Calculated properties

Crystal, Space group, System, Method, Remark, Result
Al₃AuNi₄, No. 123, -, r²SCAN+SOC, -, density of states N(E) averaged over approximately E_F ± 0.4 eV 0.469 states/eV per atom
B2 ruthenium aluminide, No. 221, "aluminum-site palladium (Pd_Al), 1/16 substitution", AM05, -, density of states N(E) averaged over approximately E_F ± 0.4 eV 0.809 states/eV per atom
In₃Sr₂, No. 12, "indium-site mercury (Hg_In) (site 1 of 3), 1/18 substitution", DFT-PBEsol, -, density of states N(E) averaged over approximately E_F ± 0.4 eV 0.755 states/eV per atom
ZnCu₆Pt, No. 123, "neutral copper vacancy (V_Cu) (site 1 of 2), cell size N_atoms = 32", DFT-PBEsol, -, density of states N(E) averaged over approximately E_F ± 0.4 eV 0.293 states/eV per atom
Sc3CoAg2, Cmmm, "neutral Sc vacancy (14-fold site), 36-atom cell", DFT-HSE06, -, density of states N(E) averaged over approximately E_F ± 0.4 eV 0.545 states/eV per atom
HfZr2Ti5N8, R3m, "O substituting for N (site 6 of 8), 12.5% O", WC, -, density of states N(E) averaged over approximately E_F ± 0.4 eV 0.412 states/eV per atom
GdCo4B, P6/mmm, -, BEEF-vdW, -, density of states N(E) averaged over approximately E_F ± 0.4 eV 1.132 states/eV per atom; spin polarization near the Fermi level -52.05 %; maximum spin magnetic moment on a single atom 6.686 μB
AlLa₂Mg, No. 123, -, OFR2, -, density of states N(E) averaged over approximately E_F ± 0.4 eV 0.838 states/eV per atom
In₃PtIr₂Mg₃, No. 189, "neutral nitrogen in an interstitial position (Nᵢ), cell size N_atoms = 27", r²SCAN+SOC, -, density of states N(E) averaged over approximately E_F ± 0.4 eV 0.403 states/eV per atom
BiAu₄Pd₃, No. 139, "palladium-site platinum (Pt_Pd) (next to 8 Au and 4 Pd), 1/15 substitution", r²SCAN+SOC, -, density of states N(E) averaged over approximately E_F ± 0.4 eV 0.451 states/eV per atom
PdBaSi, No. 198, "silicon-site germanium (Ge_Si), 1/8 substitution", DFT-r2SCAN, -, density of states N(E) averaged over approximately E_F ± 0.4 eV 0.314 states/eV per atom
fcc plutonium dihydride, -, "plutonium-site zirconium (Zr_Pu), 1/8 substitution", DFT (LDA), not the ground state, density of states N(E) averaged over approximately E_F ± 0.4 eV 1.603 states/eV per atom; spin polarization near the Fermi level 83.98 %; net spin magnetization integrated over the cell 36.97 μB; maximum spin magnetic moment on a single atom 4.195 μB
L12 SnNi₃, No. 221, "tin-site zinc (Zn_Sn), 1/8 substitution", SCAN+rVV10, -, density of states N(E) averaged over approximately E_F ± 0.4 eV 0.863 states/eV per atom
Ta₂PdS₄TeSe, No. 8, -, r²SCAN+D3(BJ), -, density of states N(E) averaged over approximately E_F ± 0.4 eV 0.140 states/eV per atom; mixing enthalpy with respect to C2/m PdTa₂S₄Se₂ and C2/m PdTa₂S₄Te₂ -1.109 meV atom⁻¹
BaMgCuAs2, I-4m2, "Ca substituting for Mg, 1 in 5", DFT-r2SCAN, -, density of states N(E) averaged over approximately E_F ± 0.4 eV 0.465 states/eV per atom
GaV₂C, No. 194, "vanadium-site iron (Fe_V), 25% Fe substitution", DFT (LDA), -, density of states N(E) averaged over approximately E_F ± 0.4 eV 0.721 states/eV per atom; net spin magnetization integrated over the cell 0.000 μB; maximum spin magnetic moment on a single atom 0.000 μB
Co3GaAl2, P4/mmm, -, WC, -, density of states N(E) averaged over approximately E_F ± 0.4 eV 0.551 states/eV per atom
Pt₆ScMg, No. 123, -, DFT-PBEsol, -, density of states N(E) averaged over approximately E_F ± 0.4 eV 0.700 states/eV per atom
Co₃IrNb₂, No. 194, "neutral cobalt vacancy (V_Co), cell size N_atoms = 36", DFT-r2SCAN, "doubtful: the cells may be in different spin or electronic states, so their differences needn't come from the stated change", density of states N(E) averaged over approximately E_F ± 0.4 eV 1.123 states/eV per atom; net spin magnetization integrated over the cell 27.98 μB
InMg₅, No. 65, -, DFT-HSE06, -, density of states N(E) averaged over approximately E_F ± 0.4 eV 0.385 states/eV per atom
AgPdSc, No. 63, "neutral scandium vacancy (V_Sc), cell size N_atoms = 36", DFT-PBEsol, -, density of states N(E) averaged over approximately E_F ± 0.4 eV 0.468 states/eV per atom
IrCa₄, No. 141, -, DFT-HSE06, -, density of states N(E) averaged over approximately E_F ± 0.4 eV 0.468 states/eV per atom
AgFe₁₁Ge₄, No. 215, -, optB86b-vdW, -, density of states N(E) averaged over approximately E_F ± 0.4 eV 0.862 states/eV per atom; spin polarization near the Fermi level -25.62 %; maximum spin magnetic moment on a single atom 2.526 μB
SnNbTi₂, No. 123, "neutral niobium vacancy (V_Nb), cell size N_atoms = 32", DFT-PBEsol, -, density of states N(E) averaged over approximately E_F ± 0.4 eV 0.861 states/eV per atom